Task: estimate the HSE06 on r²SCAN geometries result for an O atom (bonded to 1 In, 2 Ga and 1 Zn; to 2 In and 1 Zn without the defect; 2.91 Å from the defect) at interstitial H (charge -1; as a hydroxyl; nearest metals Ga at 2.4 Å, Zn at 2.5 Å, In at 2.6 Å, Zn at 2.8 Å and Zn at 2.8 Å) in amorphous oxide with a metal composition of In:Ga:Zn = 1:3:2 (remark: such values missed their lab check; a learned potential made the glass; metals trap two of the electrons, and in HSE06 such forms are almost never as stable as charge +1).
Answer: ¹⁷O NMR quadrupolar coupling parameter C_Q 3.60 MHz

Task: estimate the LAK on r²SCAN geometries result for an O atom (bonded to 1 Ga and 2 Zn at 1.80 to 1.99 Å) in amorphous oxide with a metal composition of In:Ga:Zn = 1:3:6 (defect-free quenched configuration #7) (remark: such values missed their lab check; a learned potential made the glass).
Answer: ¹⁷O NMR quadrupolar coupling parameter C_Q 3.33 MHz

Q: What does LAK on r²SCAN geometries give for an O atom (bonded to 3 Ga; 2.81 Å from the defect) at an O vacancy with one H 2.2 Å away (charge -1; as H on metal; the missing O was bonded to 2 Ga and 1 Zn; the metals nearest to the vacant site are Ga at 1.4 Å, Ga at 1.6 Å, Zn at 2.4 Å, Ga at 2.7 Å and Zn at 3.1 Å) in gallium zinc oxide (amorphous, 5 Ga per 1 Zn) (remark: such values missed their lab check; a learned potential made the glass; metals trap two of the electrons)?
A: The ¹⁷O NMR quadrupolar coupling parameter C_Q is 4.99 MHz.

Q: What does LAK on r²SCAN geometries give for an O atom (bonded to 1 Ga and 2 Zn; to 1 Ga and 3 Zn without the defect; 2.65 Å from the defect) at an O vacancy with one H 3.8 Å away (charge -1; as H on metal; the missing O was bonded to 1 In, 1 Ga and 2 Zn; the metals nearest to the vacant site are Zn at 1.6 Å, In at 1.6 Å, Zn at 2.1 Å, Zn at 2.4 Å and Ga at 2.9 Å) in amorphous oxide with a metal composition of In:Ga:Zn = 1:1:4 (remark: such values missed their lab check; a learned potential made the glass; it may ionize in a larger cell; metals trap two of the electrons, and in HSE06 such forms are almost never as stable as charge +1)?
A: The ¹⁷O NMR quadrupolar coupling parameter C_Q is -2.71 MHz.